Simulation summary

* Cu2GaBS4 (space group I-4): HSE06 hybrid DFT calculated lowest direct bandgap 3.05 eV, calculated SOC-corrected band gap 3.05 eV
* lithium magnesium iodide (Li6MgI8) (space group Fm-3m): HSE06 hybrid DFT calculated lowest direct bandgap 4.49 eV
* ordered CdTe0.8S0.2 (space group R3m): HSE06+D3 calculated lowest direct bandgap 1.19 eV, mass density 5.81 g/cm³, E_hull (compound itself excluded from the hull) 32 meV atom⁻¹
* Ba4Si3O10 (space group Cmce): r2SCANh calculated lowest direct bandgap 5.55 eV, mass density 5.95 g/cm³, E_hull (compound itself excluded from the hull) 217 meV atom⁻¹
* corundum-type V2O3 (space group R-3c): HSE06 hybrid DFT calculated lowest direct bandgap 1.83 eV; vs observed: V2O3 (monoclinic, C2/c): optical gap = 0.66 eV (low-temperature insulating phase)
* silver copper gallium oxide (AgCuGa2O4) (space group P-6m2): HSE06 hybrid DFT calculated lowest direct bandgap 3.01 eV
* GaAl(PO4)2 (space group C2): HSE06 hybrid DFT calculated lowest direct bandgap 6.98 eV
* silver cadmium gallium telluride (AgCdGaTe3) (space group I-42d): r2SCAN+rVV10 calculated lowest direct bandgap 0.76 eV
* CNS2F5 (space group P-1): HSE06 hybrid DFT calculated lowest direct bandgap 4.52 eV
* Mg2VO3 (space group C2/m): r2SCAN+U calculated lowest direct bandgap 2.70 eV
* Sr4Al6O12Te sodalite: HSE06 hybrid DFT calculated lowest direct bandgap 3.76 eV
* Ag3PSe4 (space group Pmn2_1): HSE06 hybrid DFT calculated lowest direct bandgap 1.58 eV